free-standing (010) slab of polar orthorhombic (Pca21) HfO<sub>2</sub> with 6 cation layers, polar along c, each face carrying 1 × 2 Cl in place of 1 O per 26 Å²
functional: one-shot HSE06 on r2SCAN+rVV10 orbitals and geometries
remark: not checked against measurements; the bare film is only metastable
energy change from the bare film (per O replaced by 2 Cl, taking up HCl and giving off H2O, negative if favorable): -1.294 eV
change in ionisation energy from the bare film (from the bulk band edge, mean of both faces): 1.06 eV